Computed values

[r2SCAN+rVV10] bilayer of boron phosphide on WSSe (S-W-Se from the bottom) with its upper layer shifted 5/12 of the cell's long diagonal from AbA Ab stacking, sites lettered from the bottom, anions in capitals, strained to a common lattice, AbA Bc is at 1/3 (remark: not checked against measurements): energy relative to AbA Bc stacking = 9.68 meV per unit cell, interlayer spacing between the facing atomic planes = 3.528 Å, electrostatic potential step (vacuum above minus below) = 791.0 mV